DFT results

Formula & Space group & Case & Functional & Remark & Result \\
\hline
Co6PdGe4 & P3m1 & - & GGA-PBEsol & - & volume per atom 12.6 Å³ per atom \\
Mn-Fe-Zn-Al compound Mn$_{3}$FeZn$_{2}$Al$_{2}$ & Fmmm & - & HSE06 hybrid DFT & doubtful & volume per atom 15.0 Å³ per atom \\
Rb3K2HgSb2 & R-3m & - & r2SCAN meta-GGA & - & volume per atom 42.2 Å³ per atom \\
CaLaLiSSe2 & Cmcm & - & GAM & - & formation energy from the elements -1.45 eV atom⁻¹ \\
Cr-Fe compound CrFe$_{3}$ & Pm-3n & - & r2SCAN meta-GGA & doubtful & magnetization M 1.40 μ_B/atom \\
Fe6NO & R-3 & - & PBEsol+SOC & - & calculated E$_{gap}$ 0.00 eV \\
Be$_{2}$Pb$_{5}$S$_{5}$Se$_{2}$ & Cm & - & SCAN & - & CBM effective mass 0.57 mₑ \\
C$_{4}$H$_{5}$N$_{3}$O$_{2}$ & P1 & +1% [010] uniaxial strain & rVV10 & - & harmonic average of the effective mass of holes over crystal directions 1.584 mₑ; energy difference ΔE with respect to the unstrained lattice 0.106 meV/atom; applied uniaxial stress (σ > 0 for tension) 0.354 GPa \\
Mo-Pd compound MoPd$_{4}$ & I4/m & (001) biaxial strain, ε = +1% & vdW-DF3-opt2 & - & near-Fermi-level density of states (DOS, window half-width ≈ 0.2 eV) 0.826 states/eV per atom \\
C$_{9}$H$_{8}$INO$_{2}$S & P-1 & at 1.5 GPa & r2SCAN+D3(BJ) & - & wavenumber of the lowest-lying optical phonon at the Brillouin zone centre (negative if imaginary) 44.93 cm^-1 \\
CaPd5 & F-43m & on the lattice of SrPd5 & PBEsol+U+SOC & - & near-Fermi-level density of states (DOS, window half-width ≈ 0.2 eV) 0.750 states/eV per atom \\
wolframite-type manganese(II) molybdate & - & (001) biaxial strain, ε = -1.5% & r2SCAN meta-GGA & - & magnetization M 0.83 μ_B/atom \\
TaRuPd4 & F-43m & - & r2SCAN meta-GGA & - & K$_{0}$ 207 GPa \\
Y-Fe-Au compound Y$_{2}$FeAu & P4/mmm & (001) biaxial strain, ε = +1.5% & GGA-PBEsol & - & near-Fermi-level density of states (DOS, window half-width ≈ 0.2 eV) 1.081 states/eV per atom; mean magnitude of the group velocity on the Fermi surface 3.220 10⁵ m/s; spin polarization ratio near the Fermi energy -38.32 %; highest spin moment of any atom 1.709 μ_B; orbital magnetic moment μ$_{L}$ of the most magnetic species 0.060 μ_B; ⟨σ$_{∥}$⟩ (tension positive) 1.248 GPa \\
titanium(II) chloride & Fmm2 & (010) biaxial strain, ε = +1% & PET-OMat-S+D3(BJ) (machine-learned potential) & - & energy difference ΔE with respect to the unstrained lattice 1.935 meV/atom; ⟨σ$_{∥}$⟩ (tension positive) 1.614 GPa \\
2H-SSeW & - & - & r2SCAN+rVV10 & - & near-Fermi-level density of states (DOS, window half-width ≈ 0.2 eV) 0.387 states/eV per atom; arithmetic mean of the Voigt and Reuss shear moduli 34.76 GPa; Young's modulus (Voigt–Reuss–Hill average) 83.44 GPa; c$_{11}$ 156.0 GPa; c$_{12}$ -5.03 GPa; c$_{13}$ 24.29 GPa \\